Simulation summary

Calculations on a neutral interstitial oxygen atom in CaMg8Al4 (C2/m, no. 12) (26-atom cell) with LDA yield a density of states within about 0.4 eV of the Fermi energy of 0.374 states/eV per atom.